Calculations on monoclinic P21/c HfO2 with 9.38% cation-site Sr doping and 4.69% of O sites vacant for charge compensation (zero pressure, one Hf29Sr3O61 SQS) with r2SCAN meta-GGA (remark: not checked against measurements) yield a pseudocubic lattice parameter, shortest axis of 5.172 Å, a length of the middle pseudocubic axis of 5.195 Å and a maximum pseudocubic lattice parameter of 5.342 Å.
With r²SCAN+rVV10, we obtain for Sr:ZrO2 in the antipolar Pbca phase, 3.12 cation% Sr, with compensating V_O on 1.56% of O sites (epitaxial constraint: polar phase (111), biaxial strain -3%, orientation of lowest energy for this phase, 1 SQS, Zr31SrO63) (remark: not checked against measurements) a pseudocubic lattice parameter, shortest axis of 4.995 Å, a length of the middle pseudocubic axis of 5.062 Å and a maximum pseudocubic lattice parameter of 5.212 Å.
Calculations on the tetragonal P42/nmc phase of ZrO2 with La on 6.25% of the cation sublattice, 1.56% of O sites vacant for charge compensation and a further 1.56% vacant without compensation (zero pressure, one Zr30La2O62 SQS) with HSE06 hybrid DFT (remark: not checked against measurements; the tetragonal cell is distorted, and is tetragonal only on average) yield a pseudocubic lattice parameter, shortest axis of 5.110 Å, a length of the middle pseudocubic axis of 5.117 Å and a maximum pseudocubic lattice parameter of 5.236 Å.
Calculations on monoclinic P21/c HfO2 with 3.12% cation-site Sr doping and 1.56% of O sites vacant for charge compensation (epitaxial constraint: polar phase (111), biaxial strain -2%, orientation of lowest energy for this phase, 1 SQS, Hf31SrO63) with DFT-LDA (remark: not checked against measurements; the monoclinic phase is strongly distorted) yield a pseudocubic lattice parameter, shortest axis of 4.997 Å, a length of the middle pseudocubic axis of 5.091 Å and a maximum pseudocubic lattice parameter of 5.280 Å.